DFT results

1. SrSn3 (R-3m), dilute Mn solute: r²SCAN (remark: it replaces Sn) heat of solution at saturation 0.78 eV, change of volume -1.9 Å³ per solute atom, solute moment 4.3 μB
2. In8SbAs7 (F-43m, no. 216), single copper impurity atom: r²SCAN+rVV10 (remark: it replaces In) heat of solution at saturation 1.29 eV, change of volume -21.0 Å³ per solute atom
3. Tb4Sb3 (I-43d, no. 220), single aluminum impurity atom: r²SCAN+rVV10 (remark: it replaces Sb) heat of solution at saturation 0.26 eV, change of volume -1.7 Å³ per solute atom
4. B20 MnSi (P213), dilute B solute on Si's site: r²SCAN heat of solution at saturation 1.68 eV, change of volume -4.4 Å³ per solute atom, solute moment -0.2 μB